Simulation summary

Q: What does transition-state theory on rev-vdW-DF2//r²SCAN+rVV10 give for the reaction O-[C3H9Si]* + CoCp2 → O-Co(C5H5)* + [C3H9Si]C5H5 (CoCp2 = bis(cyclopentadienyl)cobalt) at a full inhibitor layer of (dimethylamino)trimethylsilane (bound by SiMe3(NMe2) + H* → SiC3H9* + C2H7N; 0.7 per nm²) on methylated amorphous SiO2 as a model for SiOCH, with 2.8 Si–CH3 nm⁻² and 1.4 OH nm⁻² (1.45 nm² cell, gas at 10 Pa) (remark: not checked against measurements; a higher saddle may lie on the way; from a constrained structure, not a true saddle; one patch of a glass that a learned potential made; the slab may have a lower form; with estimated vibrations)?
A: The decadic logarithm of the rate coefficient in s⁻¹ for reaction out of the adsorbed state at 250 °C is -14.5.